| Crystal | Case | Method | Remark | Result |
|---|---|---|---|---|
| perovskite BaTiO3 with 3 Hf for Ti in 8 formula units | one quasi-random cell, stress-free, space group Cm, pseudocubic axes a ≤ b ≤ c | PBEsol on r2SCAN+rVV10 geometries | not checked against measurements | avg. Ba Born effective charge (BEC, aa component) 2.76 e; avg. Ba Born effective charge (BEC, bb component) 2.79 e; average c-axis Born charge of barium 2.79 e; avg. Hf Born effective charge (BEC, aa component) 6.54 e; avg. Hf Born effective charge (BEC, bb component) 6.20 e; average c-axis Born charge of hafnium 6.20 e |
| (Ba, Ta) co-doped anatase TiO2 (1 Ba_Ti + 2 Ta_Ti in 16 f.u.) | lowest arrangement found, stress-free, space group P1, the ideal anatase cell's axes a ≤ b | PBEsol on r2SCAN+rVV10 geometries | not checked against measurements | avg. Ba Born effective charge (BEC, aa component) 2.93 e; avg. Ba Born effective charge (BEC, bb component) 2.79 e; average c-axis Born charge of barium 3.18 e; avg. O Born effective charge (BEC, aa component) -2.99 e; avg. O Born effective charge (BEC, bb component) -3.01 e; average c-axis Born charge of oxygen -2.63 e |
| perovskite BaTiO3 | (110) film at 0% biaxial strain, space group R3m, pseudocubic axes a ≤ b | PBEsol on r2SCAN+rVV10 geometries | not checked against measurements | avg. Ba Born effective charge (BEC, aa component) 2.79 e; avg. Ba Born effective charge (BEC, bb component) 2.79 e; average c-axis Born charge of barium 2.79 e; avg. Ti Born effective charge (BEC, aa component) 6.15 e; avg. Ti Born effective charge (BEC, bb component) 6.15 e; average c-axis Born charge of titanium 6.18 e |
| perovskite (SrTiO3)_4 containing 1 substitutional Ba at Sr positions | (001) film at +1% biaxial strain, space group Pmm2, pseudocubic axes a ≤ b | PBEsol on r2SCAN+rVV10 geometries | not checked against measurements; for one orientation of the dopants | avg. Ba Born effective charge (BEC, aa component) 2.77 e; avg. Ba Born effective charge (BEC, bb component) 2.77 e; average c-axis Born charge of barium 2.71 e; avg. Sr Born effective charge (BEC, aa component) 2.59 e; avg. Sr Born effective charge (BEC, bb component) 2.59 e; average c-axis Born charge of strontium 2.55 e |
| (Ba, Ta) co-doped anatase TiO2 (1 Ba_Ti + 2 Ta_Ti in 8 f.u.) | lowest arrangement found, stress-free, space group P2, the ideal anatase cell's axes a ≤ b | PBEsol on r2SCAN+rVV10 geometries | not checked against measurements | avg. Ba Born effective charge (BEC, aa component) 2.63 e; avg. Ba Born effective charge (BEC, bb component) 2.63 e; average c-axis Born charge of barium 3.20 e; avg. O Born effective charge (BEC, aa component) -2.90 e; avg. O Born effective charge (BEC, bb component) -2.90 e; average c-axis Born charge of oxygen -2.63 e |
| perovskite (BaTiO3)_8 containing 2 substitutional Sn at Ti positions | one quasi-random cell, stress-free, space group Cm, pseudocubic axes a ≤ b ≤ c | PBEsol on r2SCAN+rVV10 geometries | not checked against measurements | avg. Ba Born effective charge (BEC, aa component) 2.78 e; avg. Ba Born effective charge (BEC, bb component) 2.78 e; average c-axis Born charge of barium 2.82 e; avg. Sn Born effective charge (BEC, aa component) 5.16 e; avg. Sn Born effective charge (BEC, bb component) 5.16 e; average c-axis Born charge of tin 4.51 e |
| BaZrO3 with the perovskite structure | (111) film at -2% biaxial strain, space group P-1, pseudocubic axes a ≤ b ≤ c | PBEsol on r2SCAN+rVV10 geometries | not checked against measurements; its symmetry isn't settled | avg. Ba Born effective charge (BEC, aa component) 2.73 e; avg. Ba Born effective charge (BEC, bb component) 2.75 e; average c-axis Born charge of barium 2.76 e; avg. Zr Born effective charge (BEC, aa component) 6.10 e; avg. Zr Born effective charge (BEC, bb component) 6.11 e; average c-axis Born charge of zirconium 6.11 e |
| layered Ruddlesden-Popper perovskite Ba2TiO4 | (001) film at 0% biaxial strain, space group Fmm2, the ideal Ruddlesden-Popper cell's axes a ≤ b | PBEsol on r2SCAN+rVV10 geometries | not checked against measurements | avg. Ba Born effective charge (BEC, aa component) 2.69 e; avg. Ba Born effective charge (BEC, bb component) 2.69 e; average c-axis Born charge of barium 2.88 e; avg. Ti Born effective charge (BEC, aa component) 6.46 e; avg. Ti Born effective charge (BEC, bb component) 6.46 e; average c-axis Born charge of titanium 4.94 e |
| perovskite (SrTiO3)_4 containing 3 substitutional Ba at Sr positions | lowest arrangement found, (001) film clamped to the lattice of SrRuO3, space group P4mm, pseudocubic axes a ≤ b | PBEsol on r2SCAN+rVV10 geometries | not checked against measurements; for one orientation of the dopants | avg. Ba Born effective charge (BEC, aa component) 2.76 e; avg. Ba Born effective charge (BEC, bb component) 2.76 e; average c-axis Born charge of barium 2.86 e; avg. Sr Born effective charge (BEC, aa component) 2.57 e; avg. Sr Born effective charge (BEC, bb component) 2.57 e; average c-axis Born charge of strontium 2.67 e |
| BaTiO3 with the perovskite structure | (110) film clamped to the lattice of SrRuO3, space group Amm2, pseudocubic axes a ≤ b | PBEsol on r2SCAN+rVV10 geometries | not checked against measurements | avg. Ba Born effective charge (BEC, aa component) 2.82 e; avg. Ba Born effective charge (BEC, bb component) 2.82 e; average c-axis Born charge of barium 2.77 e; avg. Ti Born effective charge (BEC, aa component) 6.21 e; avg. Ti Born effective charge (BEC, bb component) 6.21 e; average c-axis Born charge of titanium 7.04 e |